Simulation summary

We ran HSE06 on α′-Ga2S3 [Cc, monoclinic] (temperature: 300) and found that its maximum directional lattice thermal conductivity κ_lat at T = 300 K (BTE with HSE06 force constants) is 10.17 W/mK, its mean phonon thermal conductivity κph at 300 K for isotopically pure material (Boltzmann transport, HSE06) is 7.67 W/mK, its four-phonon scattering rate normalized to the total rate for heat-carrying phonons at 300 K (BTE at the HSE06 level) is 12.3 %, its HSE06 BTE mean free path Λ50 at 50% thermal conductivity accumulation at 300 K is 99.4 nm, its a-axis lattice thermal conductivity at 300 K (BTE, HSE06) is 7.75 W/mK and its bb component of the lattice thermal conductivity tensor at 300 K (BTE with HSE06 force constants) is 6.05 W/mK.
We ran r2SCAN on LiYS2 [R-3m, rhombohedral] and found that its ρ is 3.25 g/cm3, its energy relative to competing phases is -46 meV/atom and its E_coh is 5.02 eV/atom.